We ran r2SCAN meta-GGA on the Zr-Mn-Sn compound Zr2Mn2Sn (space group Cmmm) and found that its Sn 5p electron count per atom (filled states) is 3.0 and its mean energy of the filled tin 5p states measured from the Fermi level is -3.15 eV.